{"compound": "amorphous Hf2Si2O5N2", "system": "reaction Hf-O + HCl → Hf-Cl + H-O of one molecule with one Hf-O bond, at one 1.97 Å bond picked as typical, with the attacked Hf bonded to 4 O and 2 N, and the leaving O to 2 Hf at an angle of 132° to the bond", "method": "PBE0-D3(BJ) on r²SCAN+rVV10 geometries", "remark": "a learned potential made the glass; the molecule falls apart with no barrier; the attacked bond doesn't fully break", "calculated cell bandgap at the Γ point after the reaction [eV]": 4.99}
{"compound": "Si-O hydrolysis in Si(OH)3-OSi(NH2)3 (SiON cluster model, aqueous, H3PO4-assisted)", "system": "3 additional explicit water molecules, 1 M etchant, associative mechanism", "method": "LC-ωPBE-D3(BJ)/SMD//B3LYP-D4", "remark": "this method missed its lab check; in ωB97M-V/SMD it lies below a neighboring minimum, so is no barrier from that side", "relative Gibbs energy of TS2 (2 H transfers, 25 °C, separated reactants = 0) [kJ/mol]": 53.5, "Gibbs free energy change from the isolated reactants to transition state 3 (silicon–oxygen bond scission) at 25 °C [kJ/mol]": 52.5}
{"compound": "MoSi2", "space_group": "I4/mmm", "system": "S migration by the interstitial mechanism, in the slowest direction, along [001]", "method": "PBEsol + harmonic transition-state theory on rescaled r²SCAN geometries and vibrations", "remark": "not checked against measurements; most of the impurity would be trapped at vacancies, so a measured diffusivity would be lower", "log₁₀ D (D in m²/s) at 100 °C": -22.8, "log₁₀ D (D in m²/s) at 400 °C": -15.6, "log₁₀ D (D in m²/s) at 800 °C": -12.3, "apparent activation energy of the diffusion coefficient at 400 °C [eV]": 1.19, "base-10 logarithm of the Arrhenius prefactor for diffusion in m²/s at 400 °C": -6.7}
{"compound": "tetragonal (P42/nmc) ZrO2 with Mg on 3.12% of the cation sites, compensating vacancies on 1.56% of the O sites and uncompensated vacancies on 1.56% of the O sites", "system": "stress-free, one quasi-random Zr31MgO62 cell", "method": "r²SCAN+rVV10", "volume per cation [Å³]": 33.39}
{"compound": "monoclinic ZrO2(-111) hydroxylated to 4.5 bridged OH groups/nm²", "system": "Hf atom (bonded to 4 F, and to 2 O of the surface) of intact adsorbed HfF4, surface concentration Γ = 0.75 nm⁻²", "method": "PBEsol ΔSCF on r²SCAN+rVV10 geometries", "remark": "not checked against measurements; a bond of the surface opens; less sure for a transition metal in a compound", "Hf 4f7/2 CLS relative to Hf coordinated to 4 F in an isolated HfF4 molecule [eV]": -3.16}
{"compound": "ZrSiO4", "space_group": "I41/amd", "system": "W migration by the interstitial mechanism, path: the lowest for long-range travel along one line, charge +2", "method": "r2SCAN meta-GGA", "remark": "a change of spin could lower the barrier; not checked against measurements", "migration energy [eV]": 1.13, "volume of migration, defined as +∂E_m/∂p [Å³]": 3.3}
{"compound": "interstitial H near the interface of HfO2 on Ga-terminated GaAs(001)", "system": "0.7 Å into the amorphous HfO2 from interface 2, the lower cation-terminated (001) face of GaAs against HfO2, bonded to 1 O at charge +1, bonded to 1 O at charge -1, Fermi level at the VBM of GaAs, against H2 molecules", "method": "HISS", "remark": "one site in one model; the H stays a proton, with its electrons on the stack's own atoms; not checked against measurements", "formation energy, charge state 0 [eV]": 0.54, "formation energy, charge state -1 [eV]": 1.79}
{"compound": "solid Au(CNtBu)(CF3) (CF3 has SMILES F[C-](F)F)", "system": "molecular solid, space group P21/c, 8 f.u. per primitive cell, ordered approximation to the disordered crystal", "method": "rev-vdW-DF2", "remark": "this method missed its lab check on differences between like compounds; probably too high, as the crystal has no thermal expansion or disorder; a very soft mode may overstate the entropy and pressure", "S_gas − S_solid at 298 K and 1 bar [J/(mol K)]": 198}
{"compound": "zinc-blende InP", "space_group": "F-43m", "system": "interstitial In, in its lowest form at each charge", "method": "HSE06 hybrid DFT", "Fermi level above E_V at which the stable charge state changes between +2 and +1, for a hydrostatic volume change of -1.5% [eV]": 0.830, "Fermi level above E_V at which the stable charge state changes between +2 and +1, for a hydrostatic volume change of +1.5% [eV]": 0.828, "defect level E(+2/+1) − E_v, (001) biaxial strain of -2% [eV]": 0.750, "defect level E(+2/+1) − E_v, (001) biaxial strain of +2% [eV]": 0.696, "thermodynamic transition level ε(+2/+1) relative to the valence band maximum, uniaxial stress along [110] giving -1% strain [eV]": 0.777, "thermodynamic transition level ε(+2/+1) relative to the valence band maximum, uniaxial stress along [110] giving +1% strain [eV]": 0.795}
{"compound": "Ga-site-doped GaN (P63mc, [Ti]/([Ti]+[Ga]) = 6.25%, N_Ti = 2.7×10²¹ cm⁻³)", "system": "neutral dopant superlattice, lattice fixed at the undoped r2SCAN value, C_s site, without SOC", "method": "TASK on r²SCAN geometries", "remark": "not checked against measurements; another form is close in energy, and other methods may prefer it; one dopant per cell can't show mixed charge states; dopant states pin the Fermi level, so the carrier count is an estimate", "no. of mobile electrons per dopant atom": 0.06}
{"compound": "Ruddlesden-Popper phase Ca5Sn4O13", "system": "fully relaxed", "method": "GGA-PBEsol", "remark": "not checked against measurements", "energy relative to 4 perovskite CaSnO3 + 1 rock-salt CaO [meV per formula unit]": 79.7}
{"compound": "amorphous gallium-zinc oxide (1:5 Ga:Zn)", "system": "O atom (bonded to 1 Ga and 3 Zn; 3.00 Å from the defect) at an O vacancy holding one H (charge +1; as H on metal; the missing O was bonded to 2 Ga and 1 Zn; nearest metals Ga at 1.9 Å, Ga at 2.0 Å, Zn at 2.6 Å, Zn at 3.0 Å and Zn at 3.4 Å)", "method": "r2SCAN meta-GGA", "remark": "such values missed their lab check; a learned potential made the glass; the sign means little, as η is near 1", "C_Q(¹⁷O) [MHz]": 3.40, "EFG asymmetry parameter η": 0.97}